{"formula": "Mg₃MnN₄", "sg": "Pmn2₁", "xc": "DFT (r2SCAN)", "vibrational Helmholtz energy A_vib at 50 K [meV/atom]": 77, "vibrational Helmholtz energy A_vib at 100 K [meV/atom]": 76, "vibrational Helmholtz energy A_vib at 200 K [meV/atom]": 70, "vibrational Helmholtz energy A_vib at 298 K [meV/atom]": 58, "vibrational Helmholtz energy A_vib at 600 K [meV/atom]": -14, "vibrational Helmholtz energy A_vib at 1000 K [meV/atom]": -164}
{"formula": "Ba₂ScGaO₅", "sg": "Imma", "xc": "DFT (r2SCAN)", "vibrational Helmholtz energy A_vib at 50 K [meV/atom]": 53, "vibrational Helmholtz energy A_vib at 100 K [meV/atom]": 51, "vibrational Helmholtz energy A_vib at 200 K [meV/atom]": 38, "vibrational Helmholtz energy A_vib at 298 K [meV/atom]": 17, "vibrational Helmholtz energy A_vib at 600 K [meV/atom]": -86, "vibrational Helmholtz energy A_vib at 1000 K [meV/atom]": -280}
{"formula": "RbSm2CuSe4", "sg": "Cmcm", "xc": "r²SCAN+rVV10", "vibrational Helmholtz energy A_vib at 50 K [meV/atom]": 21, "vibrational Helmholtz energy A_vib at 100 K [meV/atom]": 15, "vibrational Helmholtz energy A_vib at 200 K [meV/atom]": -10, "vibrational Helmholtz energy A_vib at 298 K [meV/atom]": -48, "vibrational Helmholtz energy A_vib at 600 K [meV/atom]": -206, "vibrational Helmholtz energy A_vib at 1000 K [meV/atom]": -476}
{"formula": "ZnCoAl₄O₈", "sg": "F4̄3m", "xc": "r²SCAN+U", "vibrational Helmholtz energy A_vib at 50 K [meV/atom]": 84, "vibrational Helmholtz energy A_vib at 100 K [meV/atom]": 83, "vibrational Helmholtz energy A_vib at 200 K [meV/atom]": 79, "vibrational Helmholtz energy A_vib at 298 K [meV/atom]": 69, "vibrational Helmholtz energy A_vib at 600 K [meV/atom]": 5, "vibrational Helmholtz energy A_vib at 1000 K [meV/atom]": -133}
{"formula": "potassium triselenide", "sg": "Cmc2₁", "xc": "r²SCAN+rVV10", "vibrational Helmholtz energy A_vib at 50 K [meV/atom]": 20, "vibrational Helmholtz energy A_vib at 100 K [meV/atom]": 13, "vibrational Helmholtz energy A_vib at 200 K [meV/atom]": -14, "vibrational Helmholtz energy A_vib at 298 K [meV/atom]": -54, "vibrational Helmholtz energy A_vib at 600 K [meV/atom]": -218, "vibrational Helmholtz energy A_vib at 1000 K [meV/atom]": -496}
{"formula": "Be3Mn4Ge3O12S", "sg": "P-43n", "xc": "r²SCAN+U", "vibrational Helmholtz energy A_vib at 50 K [meV/atom]": 79, "vibrational Helmholtz energy A_vib at 100 K [meV/atom]": 78, "vibrational Helmholtz energy A_vib at 200 K [meV/atom]": 69, "vibrational Helmholtz energy A_vib at 298 K [meV/atom]": 55, "vibrational Helmholtz energy A_vib at 600 K [meV/atom]": -24, "vibrational Helmholtz energy A_vib at 1000 K [meV/atom]": -182}
{"formula": "LiGaGeO₄", "sg": "R3̄", "xc": "DFT (r2SCAN)", "vibrational Helmholtz energy A_vib at 50 K [meV/atom]": 77, "vibrational Helmholtz energy A_vib at 100 K [meV/atom]": 76, "vibrational Helmholtz energy A_vib at 200 K [meV/atom]": 68, "vibrational Helmholtz energy A_vib at 298 K [meV/atom]": 53, "vibrational Helmholtz energy A_vib at 600 K [meV/atom]": -25, "vibrational Helmholtz energy A_vib at 1000 K [meV/atom]": -183}
{"formula": "MgV₄S₈", "sg": "F4̄3m", "xc": "DFT (r2SCAN)", "vibrational Helmholtz energy A_vib at 50 K [meV/atom]": 47, "vibrational Helmholtz energy A_vib at 100 K [meV/atom]": 45, "vibrational Helmholtz energy A_vib at 200 K [meV/atom]": 34, "vibrational Helmholtz energy A_vib at 298 K [meV/atom]": 14, "vibrational Helmholtz energy A_vib at 600 K [meV/atom]": -89, "vibrational Helmholtz energy A_vib at 1000 K [meV/atom]": -284}
{"formula": "Ba₄Sb₆O₁₉", "sg": "I23", "xc": "DFT (r2SCAN)", "vibrational Helmholtz energy A_vib at 50 K [meV/atom]": 66, "vibrational Helmholtz energy A_vib at 100 K [meV/atom]": 65, "vibrational Helmholtz energy A_vib at 200 K [meV/atom]": 55, "vibrational Helmholtz energy A_vib at 298 K [meV/atom]": 38, "vibrational Helmholtz energy A_vib at 600 K [meV/atom]": -50, "vibrational Helmholtz energy A_vib at 1000 K [meV/atom]": -223}
{"formula": "Sr₃GdRhO₆", "sg": "R3̄c", "xc": "DFT (r2SCAN)", "vibrational Helmholtz energy A_vib at 50 K [meV/atom]": 52, "vibrational Helmholtz energy A_vib at 100 K [meV/atom]": 50, "vibrational Helmholtz energy A_vib at 200 K [meV/atom]": 39, "vibrational Helmholtz energy A_vib at 298 K [meV/atom]": 19, "vibrational Helmholtz energy A_vib at 600 K [meV/atom]": -82, "vibrational Helmholtz energy A_vib at 1000 K [meV/atom]": -273}
{"formula": "Zr₂FePtSb₂", "sg": "I4̄2d", "xc": "DFT (r2SCAN)", "vibrational Helmholtz energy A_vib at 50 K [meV/atom]": 31, "vibrational Helmholtz energy A_vib at 100 K [meV/atom]": 28, "vibrational Helmholtz energy A_vib at 200 K [meV/atom]": 10, "vibrational Helmholtz energy A_vib at 298 K [meV/atom]": -19, "vibrational Helmholtz energy A_vib at 600 K [meV/atom]": -150, "vibrational Helmholtz energy A_vib at 1000 K [meV/atom]": -384}
{"formula": "FeIn(AsO₄)₂", "sg": "I4̄m2", "xc": "r²SCAN+U", "vibrational Helmholtz energy A_vib at 50 K [meV/atom]": 73, "vibrational Helmholtz energy A_vib at 100 K [meV/atom]": 71, "vibrational Helmholtz energy A_vib at 200 K [meV/atom]": 62, "vibrational Helmholtz energy A_vib at 298 K [meV/atom]": 46, "vibrational Helmholtz energy A_vib at 600 K [meV/atom]": -40, "vibrational Helmholtz energy A_vib at 1000 K [meV/atom]": -207}
{"formula": "half-Heusler TiPdSn", "xc": "DFT (r2SCAN)", "vibrational Helmholtz energy A_vib at 50 K [meV/atom]": 31, "vibrational Helmholtz energy A_vib at 100 K [meV/atom]": 28, "vibrational Helmholtz energy A_vib at 200 K [meV/atom]": 10, "vibrational Helmholtz energy A_vib at 298 K [meV/atom]": -19, "vibrational Helmholtz energy A_vib at 600 K [meV/atom]": -150, "vibrational Helmholtz energy A_vib at 1000 K [meV/atom]": -383}
{"formula": "Pr₂BC", "sg": "C2/m", "xc": "r²SCAN+rVV10", "vibrational Helmholtz energy A_vib at 50 K [meV/atom]": 59, "vibrational Helmholtz energy A_vib at 100 K [meV/atom]": 56, "vibrational Helmholtz energy A_vib at 200 K [meV/atom]": 41, "vibrational Helmholtz energy A_vib at 298 K [meV/atom]": 17, "vibrational Helmholtz energy A_vib at 600 K [meV/atom]": -93, "vibrational Helmholtz energy A_vib at 1000 K [meV/atom]": -294}
{"formula": "BaSi(PO4)2", "sg": "C2/m", "xc": "DFT (r2SCAN)", "vibrational Helmholtz energy A_vib at 50 K [meV/atom]": 98, "vibrational Helmholtz energy A_vib at 100 K [meV/atom]": 97, "vibrational Helmholtz energy A_vib at 200 K [meV/atom]": 90, "vibrational Helmholtz energy A_vib at 298 K [meV/atom]": 77, "vibrational Helmholtz energy A_vib at 600 K [meV/atom]": 9, "vibrational Helmholtz energy A_vib at 1000 K [meV/atom]": -131}
{"formula": "BaBe2N2", "sg": "I4/mcm", "xc": "DFT (r2SCAN)", "vibrational Helmholtz energy A_vib at 50 K [meV/atom]": 90, "vibrational Helmholtz energy A_vib at 100 K [meV/atom]": 88, "vibrational Helmholtz energy A_vib at 200 K [meV/atom]": 80, "vibrational Helmholtz energy A_vib at 298 K [meV/atom]": 65, "vibrational Helmholtz energy A_vib at 600 K [meV/atom]": -10, "vibrational Helmholtz energy A_vib at 1000 K [meV/atom]": -161}